First-principles data

Compound & Space group & Functional & Computed lowest direct band-gap energy E_dir [eV] \\
\hline
ZnCdSeTe & R3m & HSE06 & 0.811 \\